Simulation summary

Mo(NH)F5(ad) → Mo(HF)NF4(ad) step on the Mo/N termination of β-Mo2N(001)
functional: rev-vdW-DF2
remark: this method missed its lab check; a lower path, on which other bonds change too, may exist
E_TS − E_IS, with the adsorbed reactant as initial state: 1.26 eV

COOH(ads) → CO(ads) + OH(ads) on Si-terminated t-MoSi2(112)
functional: optB88-vdW//rev-vdW-DF2
remark: the same calculation in rev-vdW-DF2 missed its lab check
E_TS − E_IS, with the adsorbed reactant as initial state: 0.62 eV